Computed values

At the WC level, WZrSi in Ima2, no. 46 shows a formation energy of -0.45 eV/atom. At the r2SCAN level, Sc3Y2N5 in Immm shows a volume of 12.8 Å³/atom. According to HSE06, GaAlNi4Zr4Sb2 in I-4, no. 82 has a volume of 17.9 Å³/atom. According to HSEsol, RhIrW2 in P4/mmm, no. 123 has a density of states within about 0.2 eV of the Fermi level of 0.316 states/eV per atom, a mean Fermi velocity of 9.768 10⁵ m/s, a shear modulus (Hill average) of 212.4 GPa, a Young's modulus (Hill average) of 535.0 GPa, an elastic constant C11 of 780.3 GPa and an elastic constant C12 of 94.65 GPa. According to PBEsol, Mg5S3SeTe in Imm2, no. 44 has a static dielectric constant of 7.3. At the r2SCAN level, MnPd2In in Fm-3m (+1.5% biaxial strain in the (001) plane) (remark: without LO-TO splitting) shows a highest zone-center phonon of 186 cm-1. At the HSE06 level, CuZnBa4O6 in C2/m, no. 12 (remark: doubtful) shows an electron effective mass of 0.62 m_e. Experiment gives unstrained BeO (bromellite, P63mc) a highest zone-centre phonon of 1097 cm⁻¹ (Raman). According to r2SCAN+D3(BJ)-ATM, wurtzite beryllium monoxide in P63mc, no. 186 (shear strain of +6.75% between the [1-100] and [11-20] directions) (remark: without LO-TO splitting) has a highest zone-center phonon of 903 cm-1. At the HSE06 level, Pt2HfCa in P4/mmm, no. 123 shows a lowest optical phonon at the zone centre (negative if imaginary) of 75.20 cm⁻¹. At the DD-RSH-CAM level, Cs2SeI4 in I4/mmm (-3% biaxial strain in the (001) plane) shows a calculated smallest direct gap of 3.489 eV. At the mBEEF level, ZrTiSe4 in P2/m shows a calculated band gap of 0.17 eV. At the HSE06 level, Mg3HfZr2Ir3In3 in Imm2 shows a density of 10.57 g/cm³, a mean distance to the nearest neighbour of 2.838 Å, a lattice constant a of 4.647 Å, a lattice constant b of 13.94 Å, a lattice constant c of 6.572 Å and a mean distance from Zr to its 8 nearest neighbours of 2.850 Å. At the r2SCAN level, Nb6C3N in R3, no. 146 shows a formation energy of -0.79 eV/atom. At the r2SCAN level, ordered In0.5Al0.5P in P3m1, no. 156 (+3% isotropic strain within the (0001) plane) shows an energy relative to the unstrained cell of 20.95 meV/atom and a mean in-plane stress, positive in tension of 4.671 GPa. At the r2SCAN level, Zr3MoN4 in Pmm2 shows a density of states within about 0.2 eV of the Fermi level of 0.422 states/eV per atom. According to PBEsol, Na4AuBr2Cl in P2/m has a calculated band gap of 2.40 eV.